Compound	Space group	Case	measured	Functional	Formation enthalpy [eV per atom]
MoRuP	Pnma, No. 62	-	-	r2SCAN	-0.56
HgMnO3	Pnma, No. 62	-	-	r2SCAN+U	-1.16
bismuth antimonide (BiSb)	Pnma, No. 62	NSP calculation	-	r2SCAN+D4	0.02
β-nickel oxyhydroxide	C2/m, No. 12	-	NiO(OH) (phase not stated): formation enthalpy -391.2 kJ/mol (298 K)	r2SCAN	-1.06
PdCl3	C2/c	-	-	r2SCAN+rVV10	-0.66
Ni2CoTeO6	R-3, No. 148	-	-	r2SCAN	-1.17
LaAsS	Pnma, No. 62	-	-	r2SCAN	-1.91
K5SbTe	P4/mmm	-	-	PBE	-0.66